At the r2SCAN level, tetragonal Mg4MoPt15 (P4/mmm, #123) shows a mean Bader charge on magnesium atoms of 1.66 e, a mean Bader charge on molybdenum atoms of 1.30 e and a mean Bader charge on platinum atoms of -0.53 e.

According to r²SCAN+rVV10, orthorhombic RbCeAuSe3 (Cmcm, #63) has a computed energy band gap of 0.7 eV.

At the HSE06 level, orthorhombic Fe5Co6Ge (Immm, #71) shows a computed spin-resolved band gap (one channel) of 0.65 eV.

According to r²SCAN+SOC, triclinic C14H10N6 (P-1, #2) has a spin-orbit-induced spin splitting in the valence band of 0.00 meV, a linear spin-splitting coefficient for holes of 0.00 eV Å, a CB spin splitting of 0.00 meV and a SOC-induced spin-splitting parameter α (conduction band) of 0.00 eV Å.